Simulation summary

a-InGaZnO4, In atom (bonded to 6 O; 2.70 Å from the defect) at interstitial H (charge +1; as a hydroxyl; nearest metals In at 2.5 Å, In at 2.7 Å, Ga at 2.7 Å, Ga at 2.9 Å and In at 3.1 Å) by HSE06 on r2SCAN geometries (remark: such values missed their lab check, which had only other elements; a learned potential made the glass) => ¹¹⁵In C_Q -107 MHz